DFT results

Within r2SCAN+rVV10, Cs6K3AlSb4 in No. 194 is found to have an incompressibility of 16 GPa. the TaWB (0 1 0) surface in No. 8 was studied in r2SCAN (remark: on (010), with the saddle 0.81 eV below the gas), where its energy barrier for dissociating gaseous H2O on the surface (r²SCAN) equals 0.00 eV. Within r2SCAN, Ho8CoCu8Pb7 in Fmm2 is found to have a cell volume per atom of 22 Å³/atom. Rb2W(O2)4 in P21/c was studied in r2SCAN+rVV10, where its E_f equals -1.3 eV per atom.